First-principles data

r2SCAN meta-GGA gives an O atom (bonded to 2 Ga and 1 Zn; 3.77 Å from the defect) at interstitial H (charge +1; as a hydroxyl; nearest metals Ga at 2.5 Å, Ga at 2.5 Å, Ga at 2.8 Å, Zn at 3.1 Å and Zn at 3.3 Å) in amorphous Ga-Zn oxide (Ga:Zn = 5:1) (remark: such values missed their lab check; a learned potential made the glass) a ¹⁷O QCC (C_Q) of 6.01 MHz and an asymmetry parameter η of the electric field gradient tensor of 0.72.